Simulation summary

PET-OMAD-S+D3(BJ) (machine-learned potential) gives InAlN2 (R-3m) (+2.4% biaxial strain in the (0001) plane) a volume per atom of 10.6 Å³/atom. rVV10 predicts that HgSnGaF6 (P3) (remark: without LO-TO splitting) has a highest optical phonon frequency at Γ of 478 cm^-1. HSE06 hybrid DFT predicts that Mg2In3GaO8 (R-3m) (on the lattice of Cd2In3GaO8) has a calculated band gap E_g of 3.12 eV. EAM (force field) gives TaNi5 (F-43m) (under uniaxial strain of -2.4% in the [111] direction) an E_strained − E_unstrained of 4.128 meV/atom and a σ_uniaxial (tensile > 0) of -4.660 GPa. LAK predicts that GaAl3As2Sb2 (Cm) has a CBM effective mass of 0.16 m_e. DFT (PBEsol) predicts that Ca4Po3Te (Pm-3m) (+3.6% isotropic strain within the (001) plane) has an E_strained − E_unstrained of 21.94 meV/atom and an average in-plane stress (tensile positive) of 2.693 GPa. PBEsol+D3 gives MgAlB4 (Immm) a volume per atom of 8.7 Å³/atom. DFT (PBEsol) predicts that Li2Sr2BrCl5 (P1) (fixed Li2Ca2BrCl5 cell) (remark: without LO-TO splitting) has a highest optical phonon frequency at Γ of 331 cm^-1. DFT (PBEsol) gives Na2MgHfTe4 (P2/m) a θ_D^el of 201.0 K. HSE06 hybrid DFT predicts that Pd3Co2CuIn6 (R-3) has a calculated band gap E_g of 0.00 eV. PET-MAD-S 1.6 (machine-learned potential) gives NaScIn2Cl6 (R3) a volume per atom of 27.7 Å³/atom. rigid-ion Morse (force field) gives Mg2ZnO3 (Immm) (under uniaxial strain of -0.8% in the [001] direction) an E_strained − E_unstrained of 0.509 meV/atom and a σ_uniaxial (tensile > 0) of -2.189 GPa.